First-principles data

[r2SCAN+rVV10] polar orthorhombic (Pca21) Hf0.5Zr0.5O2 with Gd on 6.25% of the cation sites and compensating vacancies on 1.56% of the O sites, (111) film at +1% biaxial strain, one quasi-random Hf15Zr15Gd2O63 cell: effective coordination number of Gd = 6.4, mean bond length of Gd = 2.303 Å, effective coordination number of Hf = 6.7, mean bond length of Hf = 2.137 Å, effective coordination number of Zr = 6.5, mean bond length of Zr = 2.147 Å
[r2SCAN+rVV10] Gd,F-codoped polar orthorhombic ZrO₂ (Pca2₁) with Gd on 12.5% of cation sites and F on 6.25% of anion sites, stress-free, Zr₂₈Gd₄O₆₀F₄ SQS supercell, one configuration: effective coordination number of Gd = 7.0, mean bond length of Gd = 2.305 Å, effective coordination number of Zr = 6.7, mean bond length of Zr = 2.146 Å, effective coordination number of O = 3.4, mean bond length of O = 2.154 Å
[r2SCAN+rVV10] polar orthorhombic (Pca21) ZrO2 with Gd on 12.5% of the cation sites, Si on 6.25% of the cation sites and compensating vacancies on 3.12% of the O sites, stress-free, one quasi-random Zr26Gd4Si2O62 cell (remark: the polar phase is strongly distorted): effective coordination number of Gd = 6.9, mean bond length of Gd = 2.322 Å, effective coordination number of Zr = 6.3, mean bond length of Zr = 2.133 Å, effective coordination number of Si = 4.3, mean bond length of Si = 1.707 Å